Simulation summary

luzonite-type AlAs4Ga3, C-for-Al substitution, ordered phase of the alloy by r2SCAN => unpaired electrons (charge +1) 0.0, unpaired electrons (charge 0) 1, unpaired electrons (charge -1) 0.0, local moment on the C atom (charge 0, in its PAW sphere) 0.14 μB
Al5O12Y3 garnet, Cr-for-Al substitution, lattice site of multiplicity 16 and Wyckoff letter a, bonded to 6 O, bond lengths averaging 1.92 Å by r2SCAN => unpaired electrons (charge +3) 0.0, unpaired electrons (charge +2) 1, unpaired electrons (charge +1) 2, unpaired electrons (charge 0) 3, unpaired electrons (charge -1) 4, local moment on the Cr atom (charge +2, in its PAW sphere) 1.11 μB
O4SiZr in I4_1/amd, Re-for-Si substitution by r2SCAN (remark: the spin is unsure) => unpaired electrons (charge +3) 0.0, unpaired electrons (charge +2) 1, unpaired electrons (charge +1) 2, unpaired electrons (charge 0) 3, unpaired electrons (charge -3) 2, unpaired electrons (charge -5) 0.0
CN4Si2 in Aea2, Re-for-C substitution by r2SCAN (remark: the spin is unsure) => unpaired electrons (charge -3) 0.0, local moment on the Re atom (charge +2, in its PAW sphere) 0.78 μB, local moment on the Re atom (charge 0, in its PAW sphere) 0.52 μB, local moment on the Re atom (charge -2, in its PAW sphere) 0.57 μB
BiSbTe3 in P2/m, Nb on Sb's site, an ordered alloy by r2SCAN+rVV10 (remark: the spin is unsure) => unpaired electrons (charge +2) 0.0, unpaired electrons (charge +1) 1, unpaired electrons (charge 0) 2, unpaired electrons (charge -1) 3, local moment on the Nb atom (charge +1, in its PAW sphere) 0.89 μB, local moment on the Nb atom (charge 0, in its PAW sphere) 1.39 μB
tetragonal BaTiO3 in P4mm, vanadium (V, which isn't a vacancy) on Ba's site by r2SCAN (remark: the perfect host is probably unstable at 0 K) => unpaired electrons (charge +3) 0.0, unpaired electrons (charge +1) 2, unpaired electrons (charge 0) 3, local moment on the V atom (charge +1, in its PAW sphere) 1.82 μB, local moment on the V atom (charge 0, in its PAW sphere) 2.53 μB
Al2MgO4 spinel, Y-for-Al substitution by r2SCAN => unpaired electrons (charge +1) 1, unpaired electrons (charge 0) 0.0
zinc-blende SZn in F-43m, B-for-Zn substitution by r2SCAN => unpaired electrons (charge +1) 0.0, unpaired electrons (charge 0) 1, unpaired electrons (charge -1) 0.0
MgZn3Se4 in P-43m, Rh on Zn's site, an ordered alloy by r2SCAN (remark: the spin is unsure) => unpaired electrons (charge +2) 1, unpaired electrons (charge +1) 2, unpaired electrons (charge 0) 3, unpaired electrons (charge -1) 2, local moment on the Rh atom (charge +2, in its PAW sphere) 0.57 μB, local moment on the Rh atom (charge +1, in its PAW sphere) 1.22 μB
gallium aluminum antimonide (GaAlSb2) in P-4m2, P-for-Al substitution, ordered phase of the alloy by r2SCAN+rVV10 => unpaired electrons (charge +2) 0.0, unpaired electrons (charge +1) 1, unpaired electrons (charge 0) 0.0, local moment on the P atom (charge +1, in its PAW sphere) 0.08 μB
Ta3N5 in Cmcm, Sc on Ta's site, on the 4c site with 6 N neighbours at a mean 2.08 Å by r2SCAN (remark: a lower state may be missing) => unpaired electrons (charge -2) 0.0
zinc-blende InSb in F-43m, Nb on In's site by r2SCAN+rVV10 (remark: the spin is unsure) => unpaired electrons (charge 0) 2, local moment on the Nb atom (charge 0, in its PAW sphere) 1.38 μB